Calculations on the Σ21 (111) twist grain boundary in fcc Au with DFT-r2SCAN yield a closest Au-Au approach of 2.73 angstrom.